DFT results

AlFe₂W (#123) by EAM (force field) (remark: without LO-TO splitting) → highest zone-center phonon 276 cm⁻¹
AuY₅Se₄ (#87) by SevenNet-l3i5 (machine-learned potential) (remark: without LO-TO splitting) → highest zone-center phonon 179 cm⁻¹
Fr₂Te₃ (#36) by PBEsol (remark: without LO-TO splitting) → highest zone-center phonon 151 cm⁻¹
OsRuTe₄ (#10) by PBEsol (remark: without LO-TO splitting) → highest zone-center phonon 235 cm⁻¹
ZnTlLiSe₂ (#12) by MACE-MPA-0 (machine-learned potential) (remark: without LO-TO splitting) → highest zone-center phonon 353 cm⁻¹
MoNb₂Ti₄ (#2) by PET-OMAD-S (machine-learned potential) (remark: without LO-TO splitting) → highest zone-center phonon 226 cm⁻¹
InTi₅ (#189) by MACE-MPA-0 (machine-learned potential) (remark: without LO-TO splitting) → highest zone-center phonon 200 cm⁻¹
Zr6GeSb2 (P-62m) by PBEsol (remark: without LO-TO splitting) → highest zone-center phonon 283 cm⁻¹